Computed values

Calculations on V₈MoW₃Ni₄ in I4/mmm with PET-OMat-S (machine-learned potential) yield an enthalpy of formation of 0.0 eV per atom.
With DFT (PBEsol), we obtain for CoAlSi in F4̄3m an electronic DOS in a window of about ±0.4 eV centered on the Fermi energy of 0.647 states/eV per atom.
Calculations on LaNdAl₂O₂Se₄ in Cm with hybrid DFT (HSE06) yield a largest local magnetic moment (spin contribution) of 2.843 μB.
Calculations on InAl₃As₃Sb in Cm with PBEsol0 yield a calculated VBM–CBM gap of 1.5 eV.
Calculations on a (100)-oriented SnGeO₄ surface in Pmmm (7.6 Å thin film) with TPSS yield an ionization energy of 6.5 eV.
Calculations on Sn₂Ge₆S₄Te₃Se in Cm with PET-OMat-S (machine-learned potential) yield a shear modulus (VRH average) of 17.76 GPa, a Hill Young's modulus EH of 45.15 GPa, a highest zone-center phonon frequency of the computed cell of 249.3 cm^-1, a mixing enthalpy with respect to R3m SnGe₃S₂Se₂ and R3m SnGe₃S₂Te₂ of 0.896 meV/atom, a ν_VRH of 0.271 and a polycrystalline longitudinal sound velocity of 3.310 km/s.
With r²SCAN+D3(BJ), we obtain for a (001)-oriented RbBeF₃ surface in P2₁2₁2₁ (18.8 Å thin film) an E_surf of 0.2 J m-2.
With DFT (PBEsol), we obtain for LaRhSiN in P4/nmm an average volume per atom of 16 Å3/atom.
Calculations on a Te-on-Se substitution in Pd₂SeS₃ in P2₁ (1/4 substitution) with rVV10 yield an electronic DOS in a window of about ±0.4 eV centered on the Fermi energy of 0.224 states/eV per atom.
Calculations on the (10-10) surface of Cs4BeP2 in R-3m (8.6 Å film) with DFT-LDA (remark: doubtful: it includes the strain energy of another functional's geometry) yield an E_surf of 0.4 J m-2.
Calculations on a (101̄0)-oriented Cs₃ClBr₂ surface in P3̄m1 (8.7 Å thin film) with vdW-DF3-opt2 yield an E_vac − E_CBM of 2.2 eV.
With hybrid DFT (HSE06), we obtain for a neutral Ga-on-Sc antisite defect in ScRuGa in P6̄2m (supercell size: 27 atoms, reference: pure elements) (remark: doubtful: it includes the strain energy of another functional's geometry) a ΔEf of 1.8 eV.
Calculations on Sb₃AsSe₈ in Cm with DFT-LDA yield a direction-averaged hole mass mh (harmonic mean) of 0.224 m_0.
Calculations on Y₂AlCo₃ in R3̄m with DFT (r2SCAN) yield an enthalpy of formation of -0.2 eV per atom.
With PET-OMAD-S (machine-learned potential), we obtain for a Te-on-Sb substitution (site 1 of 3) in In₈P₅Sb₃ in P1 (1/6 substitution) an energy of substitution of -0.4 eV.
Measurements on KTaO3 (Pm-3m) find a band gap of 3.5 eV (n-type). With mBEEF, we obtain for KTaO3 in Pm-3m a calculated VBM–CBM gap of 2.5 eV.